{"compound": "a-Al2O3 on a-In3GaZn2O8", "system": "In atom (bonded to 4 O at 1.99 to 2.23 Å; 2.6 Å from the defect's centre; 7.2 Å into the amorphous In3GaZn2O8 from the other interface) at an O vacancy (charge +2; 5.2 Å into the amorphous In3GaZn2O8 from the interface) in a stack", "method": "PBEsol ΔSCF on HSE06 geometries", "remark": "atoms' shifts narrowly missed their lab check; one small model of the interface; includes a wider rearrangement of the stack", "defect-induced shift in the In 3d binding energy of the same atom [eV]": 0.68, "initial-state term of ΔE_B(In 3d) relative to the same atom in the defect-free model [eV]": 0.75, "final-state contribution to the In 3d core-level shift relative to the same atom without the defect [eV]": -0.07}
{"compound": "non-crystalline InGaZnO4 formed by cooling at 3 kelvin per picosecond", "system": "In atom (neighbours O at 2.13, 2.16, 2.18 and 2.19 Å; H at 1.78 Å; nearest metal Zn at 3.13 Å; 1.78 Å from the defect) at interstitial H (charge -1; as H on metal; nearest metals In at 1.8 Å, Zn at 2.5 Å, Ga at 2.9 Å, In at 3.1 Å and Ga at 3.1 Å)", "method": "HSE06 ΔSCF on r2SCAN geometries", "remark": "not checked against measurements; a learned potential made the glass; usually not the lowest form at this charge; includes a lasting rearrangement of the glass; without the cell's charged background, about 0.2 eV higher per unit of positive charge", "In 3d chemical shift in binding energy, referenced to the average of all In sites in the defect-free film [eV]": -0.28}
{"compound": "amorphous In-Zn oxide (In:Zn = 2:1)", "system": "In atom (neighbours O at 2.08, 2.11, 2.17, 2.25 and 2.35 Å; H at 1.81 Å; nearest metal Zn at 3.03 Å; 1.81 Å from the defect) at interstitial H (charge -1; as H on metal; nearest metals In at 1.8 Å, In at 1.8 Å, In at 3.2 Å, In at 3.5 Å and In at 3.6 Å)", "method": "LAK ΔSCF on r2SCAN geometries", "remark": "not checked against measurements; a learned potential made the glass; usually not the lowest form at this charge; includes a lasting rearrangement of the glass; without the cell's charged background, about 0.2 eV higher per unit of positive charge", "In 3d chemical shift in binding energy, referenced to the average of all In sites in the defect-free film [eV]": -0.30}
{"compound": "amorphous In-Ga-Zn oxide (In:Ga:Zn = 2:1:2)", "system": "In atom (with a share of the trapped electrons; neighbours O at 2.17, 2.20 and 2.42 Å; nearest metal Ga at 3.08 Å; 2.93 Å from the defect) at interstitial H (charge -1; as a hydroxyl; nearest metals In at 2.6 Å, In at 2.6 Å, Zn at 2.8 Å, In at 2.9 Å and Zn at 3.1 Å)", "method": "LAK ΔSCF on r2SCAN geometries", "remark": "not checked against measurements; a learned potential made the glass; it may ionize in a larger cell; metals trap two of the electrons, and in HSE06 such forms are almost never as stable as charge +1; without the cell's charged background, about 0.2 eV higher per unit of positive charge", "In 3d chemical shift in binding energy, referenced to the average of all In sites in the defect-free film [eV]": -0.70}
{"compound": "amorphous In-Ga-O with In:Ga = 3:1", "system": "In atom (neighbours O at 2.02, 2.14, 2.19, 2.22 and 2.26 Å; nearest metal In at 3.18 Å), defect-free, quenched sample 6", "method": "r2SCAN ΔSCF", "remark": "not checked against measurements; a learned potential made the glass", "In 3d chemical shift in binding energy, referenced to the average of all In sites in the defect-free film [eV]": 0.33}
{"compound": "amorphous oxide with a metal composition of In:Ga:Zn = 3:2:1", "system": "In atom (neighbours O at 2.11, 2.14, 2.18, 2.20, 2.29 and 2.36 Å; nearest metal Ga at 2.96 Å), defect-free, quenched sample 5", "method": "LAK ΔSCF on r2SCAN geometries", "remark": "not checked against measurements; a learned potential made the glass", "In 3d chemical shift in binding energy, referenced to the average of all In sites in the defect-free film [eV]": 0.09}
{"compound": "amorphous In-Ga-O with In:Ga = 2:1", "system": "In atom (with a share of the trapped electrons; neighbours O at 2.07, 2.19, 2.25 and 2.28 Å; nearest metal Ga at 2.68 Å; 1.69 Å from the defect) at an O vacancy (charge 0; the missing O was bonded to 2 In and 2 Ga; nearest metals In at 1.7 Å, Ga at 1.7 Å, In at 2.1 Å, Ga at 2.9 Å and Ga at 3.6 Å)", "method": "LAK ΔSCF on r2SCAN geometries", "remark": "not checked against measurements; a learned potential made the glass; includes a lasting rearrangement of the glass", "In 3d chemical shift in binding energy, referenced to the average of all In sites in the defect-free film [eV]": -0.14}
{"compound": "amorphous In-Ga-Zn oxide (In:Ga:Zn = 4:1:1)", "system": "In atom (with a share of the trapped electrons; neighbours O at 2.10, 2.16, 2.21 and 2.27 Å; nearest metal Ga at 2.73 Å; 1.8 Å from the defect) at an O vacancy (charge 0; the missing O was bonded to 2 In and 1 Ga; nearest metals Ga at 1.6 Å, In at 1.8 Å, In at 2.5 Å, In at 3.3 Å and In at 3.5 Å)", "method": "r2SCAN ΔSCF", "remark": "not checked against measurements; a learned potential made the glass", "In 3d chemical shift in binding energy, referenced to the average of all In sites in the defect-free film [eV]": -0.18}
{"compound": "amorphous oxide with a metal composition of In:Ga:Zn = 10:1:1", "system": "In atom (with a share of the trapped electrons; neighbours O at 2.16, 2.21, 2.21 and 2.35 Å; nearest metal In at 3.00 Å; 1.96 Å from the defect) at an O vacancy (charge 0; the missing O was bonded to 4 In; nearest metals In at 1.7 Å, In at 2.0 Å, In at 2.5 Å, In at 2.9 Å and Zn at 3.7 Å)", "method": "HSE06 ΔSCF on r2SCAN geometries", "remark": "not checked against measurements; a learned potential made the glass", "In 3d chemical shift in binding energy, referenced to the average of all In sites in the defect-free film [eV]": -0.23}
{"compound": "amorphous In-Zn-O with In:Zn = 5:1", "system": "In atom (with a share of the trapped electrons; neighbours O at 2.16, 2.16, 2.19 and 2.33 Å; nearest metal In at 2.93 Å; 1.87 Å from the defect) at an O vacancy (charge 0; the missing O was bonded to 3 In; nearest metals In at 1.5 Å, In at 1.9 Å, In at 2.7 Å, In at 2.8 Å and Zn at 2.9 Å)", "method": "LAK ΔSCF on r2SCAN geometries", "remark": "not checked against measurements; a learned potential made the glass", "In 3d chemical shift in binding energy, referenced to the average of all In sites in the defect-free film [eV]": -0.09}
{"compound": "amorphous In-Zn-O with In:Zn = 1:3", "system": "In atom (with a share of the trapped electrons; neighbours O at 2.03, 2.17 and 2.18 Å; nearest metal Zn at 2.51 Å; 3.35 Å from the defect) at interstitial H (charge -1; as a hydroxyl; nearest metals Zn at 2.5 Å, Zn at 2.6 Å, Zn at 2.7 Å, Zn at 2.7 Å and In at 2.9 Å)", "method": "HSE06 ΔSCF on r2SCAN geometries", "remark": "not checked against measurements; a learned potential made the glass; it may ionize in a larger cell; metals trap two of the electrons, and in HSE06 such forms are almost never as stable as charge +1; includes a lasting rearrangement of the glass; without the cell's charged background, about 0.2 eV higher per unit of positive charge", "In 3d chemical shift in binding energy, referenced to the average of all In sites in the defect-free film [eV]": -0.52}
{"compound": "amorphous oxide with a metal composition of In:Ga:Zn = 3:1:2", "system": "In atom (neighbours O at 2.06, 2.06, 2.11, 2.22 and 2.25 Å; nearest metal Zn at 3.11 Å; 2.53 Å from the defect) at interstitial H (charge +1; as a hydroxyl; nearest metals Zn at 2.5 Å, In at 2.5 Å, In at 2.8 Å, In at 2.9 Å and Ga at 2.9 Å)", "method": "r2SCAN ΔSCF", "remark": "not checked against measurements; a learned potential made the glass; without the cell's charged background, about 0.2 eV higher per unit of positive charge", "In 3d chemical shift in binding energy, referenced to the average of all In sites in the defect-free film [eV]": 0.58}
{"compound": "amorphous Al2O3 on amorphous InGaZnO4", "system": "In atom (bonded to 5 O at 2.11 to 2.47 Å and 1 N at 2.17 Å; bonded to the added N; 0.6 Å into the amorphous Al2O3 from the interface) at an O vacancy with added N (charge +4; spin moment 1 μB; 1.5 Å into the amorphous Al2O3 from the interface) in a stack", "method": "PBEsol ΔSCF on HSE06 geometries", "remark": "atoms' shifts narrowly missed their lab check; one small model of the interface; the mean of any spin-split line; includes a wider rearrangement of the stack; an unsure alignment; atoms move off their sites", "defect-induced shift in the In 3d binding energy of the same atom [eV]": 0.51}
{"compound": "amorphous In2O3", "system": "In atom (neighbours O at 2.08, 2.10, 2.14 and 2.30 Å; H at 1.88 Å; nearest metal In at 3.29 Å; 1.88 Å from the defect) at an O vacancy holding two H (charge +2; as one H on metal and a hydroxyl; the missing O was bonded to 3 In; nearest metals In at 2.2 Å, In at 2.3 Å, In at 2.4 Å, In at 3.2 Å and In at 3.2 Å)", "method": "HSE06 ΔSCF on r2SCAN geometries", "remark": "not checked against measurements; a learned potential made the glass; without the cell's charged background, about 0.2 eV higher per unit of positive charge", "In 3d chemical shift in binding energy, referenced to the average of all In sites in the defect-free film [eV]": 0.41}
{"compound": "amorphous oxide with a metal composition of In:Ga:Zn = 5:1:6", "system": "In atom (with a share of the trapped electrons; neighbours O at 2.12, 2.15 and 2.20 Å; nearest metal Zn at 2.60 Å; 1.27 Å from the defect) at an O vacancy (charge 0; the missing O was bonded to 1 In and 2 Zn; nearest metals In at 1.3 Å, Zn at 1.7 Å, Zn at 2.7 Å, Zn at 2.8 Å and Zn at 3.2 Å)", "method": "r2SCAN ΔSCF", "remark": "not checked against measurements; a learned potential made the glass; includes a lasting rearrangement of the glass", "In 3d chemical shift in binding energy, referenced to the average of all In sites in the defect-free film [eV]": -0.10}
{"compound": "amorphous In-Zn-O with In:Zn = 1:1", "system": "In atom (with a share of the trapped electrons; neighbours O at 2.15, 2.29, 2.29, 2.36 and 2.38 Å; nearest metal Zn at 2.79 Å; 3.97 Å from the defect) at an O vacancy holding one H (charge -1; as H on metal; the missing O was bonded to 1 In and 2 Zn; nearest metals Zn at 1.8 Å, In at 2.4 Å, Zn at 2.4 Å, In at 3.4 Å and Zn at 3.7 Å)", "method": "r2SCAN ΔSCF", "remark": "not checked against measurements; a learned potential made the glass; it may ionize in a larger cell; metals trap two of the electrons, and in HSE06 such forms are almost never as stable as charge +1; without the cell's charged background, about 0.2 eV higher per unit of positive charge", "In 3d chemical shift in binding energy, referenced to the average of all In sites in the defect-free film [eV]": -0.73}
{"compound": "wurtzite GaN", "space_group": "P63mc", "system": "B on Ga's site next to In on Ga's site, charge 0, atom: In with 4 N at 2.10 to 2.14 Å, part of the defect", "method": "PBEsol ΔSCF on r2SCAN geometries", "remark": "such values missed their lab check, which had only other elements", "In 3d XPS chemical shift vs. In on the Ga site (q = 0) [eV]": 0.05}
{"compound": "Al2O3-covered, cation-terminated In0.5Ga0.5As(001)", "system": "In atom (bonded to 1 O at 2.37 Å, 2 As at 2.77 to 2.79 Å and 1 Al at 2.79 Å; 1.4 Å from the defect's centre; 0.1 Å into the amorphous Al2O3 from the interface) at an O vacancy (charge 0; 0.8 Å into the amorphous Al2O3 from the interface) in a stack", "method": "r2SCAN ΔSCF on HSE06 geometries", "remark": "atoms' shifts narrowly missed their lab check; one small model of the interface; the alloy is an ordered stand-in; atoms move off their sites; includes this model's interface dipole", "ΔE_B(In 3d) with respect to the mean E_B inside the In0.5Ga0.5As without the defect [eV]": 0.02}
{"compound": "amorphous In-Ga-O with In:Ga = 1:5", "system": "metal atom (of those within 4 Å) whose 1s level changes most at interstitial H (charge +1)", "method": "HSE06 ΔSCF on r2SCAN geometries", "remark": "not checked against measurements; a learned potential made the glass; without the cell's charged background, about 0.2 eV higher per unit of positive charge; some sites include a lasting rearrangement of the glass", "lower end of the range of In 3d binding-energy shifts ΔE_b at 8 In sites (zero at the In mean of the film without defects) [eV]": -0.38, "ΔBE(In 3d) relative to the In mean in the defect-free film (max of 8 In sites) [eV]": 0.37, "In 3d core-level shift (CLS) averaged over the 3 sites with 5 O as bonded neighbours and referenced to the mean In binding energy in the defect-free film [eV]": 0.03, "In 3d core-level shift (CLS) averaged over the 5 sites with 6 O as bonded neighbours and referenced to the mean In binding energy in the defect-free film [eV]": -0.10}
{"compound": "a-SiO2 on a-InGaZnO4", "system": "In atom (bonded to 5 O at 2.04 to 2.37 Å; 2.9 Å from the defect's centre; 2.2 Å into the amorphous InGaZnO4 from the interface) at a Ga vacancy with added H (charge 0; 2.8 Å into the amorphous InGaZnO4 from the interface) in a stack", "method": "HSE06 ΔSCF", "remark": "atoms' shifts narrowly missed their lab check; one small model of the interface; includes a wider rearrangement of the stack", "defect-induced shift in the In 3d binding energy of the same atom [eV]": 0.77}
{"compound": "amorphous In-Ga-O with In:Ga = 1:1", "system": "In atom (with a share of the trapped electrons; neighbours O at 2.06, 2.15 and 2.15 Å; nearest metal Ga at 2.57 Å; 1.32 Å from the defect) at an O vacancy (charge 0; the missing O was bonded to 1 In and 2 Ga; nearest metals In at 1.3 Å, Ga at 1.6 Å, In at 3.5 Å, Ga at 3.5 Å and Ga at 3.5 Å)", "method": "HSE06 ΔSCF on r2SCAN geometries", "remark": "not checked against measurements; a learned potential made the glass; includes a lasting rearrangement of the glass", "In 3d chemical shift in binding energy, referenced to the average of all In sites in the defect-free film [eV]": -0.05}
{"compound": "amorphous In-Zn-O with In:Zn = 1:2", "system": "In atom (neighbours O at 2.11, 2.11, 2.18, 2.18, 2.19 and 2.27 Å; nearest metal Zn at 3.10 Å), defect-free, quenched sample 3", "method": "HSE06 ΔSCF on r2SCAN geometries", "remark": "not checked against measurements; a learned potential made the glass", "In 3d chemical shift in binding energy, referenced to the average of all In sites in the defect-free film [eV]": -0.49}
{"compound": "amorphous oxide with a metal composition of In:Ga:Zn = 2:1:1", "system": "In atom (with a share of the trapped electrons; neighbours O at 2.08, 2.15 and 2.18 Å; nearest metal In at 2.85 Å; 2.3 Å from the defect) at an O vacancy holding one H (charge -1; as H on metal; the missing O was bonded to 1 In and 2 Ga; nearest metals Ga at 1.9 Å, Ga at 2.0 Å, In at 2.3 Å, In at 3.0 Å and Zn at 3.5 Å)", "method": "HSE06 ΔSCF on r2SCAN geometries", "remark": "not checked against measurements; a learned potential made the glass; it may ionize in a larger cell; metals trap two of the electrons, and in HSE06 such forms are almost never as stable as charge +1; without the cell's charged background, about 0.2 eV higher per unit of positive charge", "In 3d chemical shift in binding energy, referenced to the average of all In sites in the defect-free film [eV]": -0.55}
{"compound": "a-HfO2 on a-InGa3Zn2O8", "system": "In atom (bonded to 5 O at 2.06 to 2.32 Å and 1 N at 2.30 Å; bonded to the added N; 2.0 Å into the amorphous InGa3Zn2O8 from the interface) at an O vacancy with added N (charge +3; spin moment 2 μB; 0.1 Å into the amorphous HfO2 from the interface) in a stack", "method": "HSE06 ΔSCF", "remark": "atoms' shifts narrowly missed their lab check; one small model of the interface; the mean of any spin-split line; includes a wider rearrangement of the stack; atoms move off their sites", "defect-induced shift in the In 3d binding energy of the same atom [eV]": 0.58}